Calculated properties

| crystal | case | theory | remark | result |
|---|---|---|---|---|
| bare In₀.₅Ga₀.₅As(110) surface | O atom (bonded to Ru, and to As and In of the surface) of intact adsorbed RuO4, coverage 0.69 per nm² | r2SCAN+rVV10 | the alloy is an ordered stand-in; a bond of the surface opens | O–Ru bond length 1.94 angstrom; length of the O-As bond to the substrate 1.90 angstrom; length of the O-In bond to the substrate 2.32 angstrom; vertical distance above the highest heavy atom of the adsorbate-free surface 0.8 angstrom |
| Si(100)-(2×1), with one F on each dimer atom | O atom (in O2Ru; bonded to Ru, and to Si of the surface) of reacted RuO4 (split into O2Ru (on Si) and 2 × O (on Si)), coverage 0.85 per nm² | r2SCAN+rVV10 | other products may be lower | O–Ru bond length 1.79 angstrom; length of the O-Si bond to the substrate 1.80 angstrom; vertical distance above the highest heavy atom of the adsorbate-free surface -1.2 angstrom |